Simulation summary

| Compound | Space group | System | Theory | Remark | Substitutional energy [eV] |
|---|---|---|---|---|---|
| PtSSe | P-3m1 | V substituting for Pt, 1 in 8 | PET-OMat-S (machine-learned potential) | doubtful: it includes the strain energy of another functional's geometry | -0.5 |
| gallium aluminum oxide GaAl3O6 | Cm | substitutional P impurity at the O site (PO) (site 1 of 6), 1 of 18 replaced | PBEsol | - | 6.9 |
| α-Si3N4 | P31c | substitutional S impurity at the N site (SN) (site 3 of 4), 1 of 16 replaced | MACE-MPA-0 (machine-learned potential) | - | 3.2 |
| MgCd2Zn3O6 | Cm | In substituting for Cd (site 2 of 2), 1 in 6 | SevenNet-0 (machine-learned potential) | - | -0.8 |
| hafnium titanium chloride HfTiCl8 | P2 | substitutional vanadium impurity at the Ti site, 1 of 4 replaced | PBE+D3(BJ) | - | 2.4 |
| hafnium titanium nitride Hf3TiN4 | Pm-3m | substitutional Zr impurity at the Ti site (ZrTi), 1 of 4 replaced | PET-OMat-S (machine-learned potential) | - | -0.1 |
| Al2AsSb | R3m | substitutional Cd impurity at the Al site (CdAl) (next to 3 As and 1 Sb), 1 of 14 replaced | RPBE | doubtful: it includes the strain energy of another functional's geometry | 0.8 |
| SnGe2Si3N8 | C2 | substitutional Ga impurity at the Si site (GaSi) (site 1 of 2), 1 of 6 replaced | SevenNet-l3i5+D3(BJ) (machine-learned potential) | - | 3.0 |
| rock-salt AlAs | - | substitutional Cd impurity at the Al site (CdAl), 1 of 16 replaced | PET-OMAD-S (machine-learned potential) | - | 0.8 |
| hafnium niobium oxide HfNbO4 | P-4m2 | substitutional In impurity at the Nb site (InNb), 1 of 4 replaced | PBEsol | - | 0.5 |
| MoSi3C4 | P3m1 | substitutional P impurity at the C site (PC) (site 4 of 4), 1 of 16 replaced | rSCAN | doubtful: it includes the strain energy of another functional's geometry | 1.5 |
| B5P3As2 | Imm2 | substitutional Se impurity at the P site (SeP) (site 2 of 2), 1 of 9 replaced | WC | doubtful: it includes the strain energy of another functional's geometry | 2.2 |
| cubic perovskite RbZnF3 | - | substitutional Al impurity at the Zn site (AlZn), 1 of 8 replaced | PET-OMat-S (machine-learned potential) | - | -3.1 |
| tungsten molybdenum sulfide WMoS4 | P-6m2 | substitutional Re impurity at the Mo site (ReMo), 1 of 4 replaced | LDA | doubtful: it includes the strain energy of another functional's geometry | 1.9 |
| titanium oxide Ti3O | P-31c | substitutional F impurity at the O site (FO) (site 1 of 2), 1 of 12 replaced | PBE | - | 2.1 |
| platinum indium arsenide Pt5InAs | P4/mmm | substitutional Sn impurity at the In site (SnIn), 1 of 4 replaced | PET-OMat-S (machine-learned potential) | - | 0.1 |
| tantalum niobium nitride TaNb3N4 | P-6m2 | substitutional C impurity at the N site (CN) (next to 3 Nb and 3 Ta), 1 of 16 replaced | WC | doubtful: it includes the strain energy of another functional's geometry | 1.6 |
| gallium vanadium carbide GaVC2 | R3m | substitutional Ge impurity at the vanadium site (Ge_V), 1 of 7 replaced | vdW-DF-cx | doubtful: it includes the strain energy of another functional's geometry | 1.8 |
| Ga3Te2Se | C2/m | substitutional Cd impurity at the Ga site (CdGa) (next to 1 Ga, 2 Se and 1 Te), 1 of 18 replaced | PBE+D3(BJ) | - | 0.7 |
| gallium aluminum nitride GaAl2N3 | P3m1 | substitutional In impurity at the Ga site (InGa) (site 2 of 2), 1 of 8 replaced | PBE | - | 1.9 |
| tantalum niobium carbide TaNb2C3 | P-3m1 | substitutional Pb impurity at the Nb site (PbNb), 1 of 8 replaced | PBE | - | 7.7 |
| ScNbB4 | Pmmm | S substituting for B (site 2 of 2), 1 in 16 | PBEsol | doubtful: it includes the strain energy of another functional's geometry | 3.4 |
| Ti2HfCN2 | P3m1 | W substituting for Hf, 1 in 4 | r2SCAN | - | 2.9 |
| tungsten molybdenum selenide WMo3Se8 | P-6m2 | substitutional Sc impurity at the Mo site (ScMo) (site 2 of 2), 1 of 9 replaced | SevenNet-0+D3(BJ) (machine-learned potential) | - | -0.8 |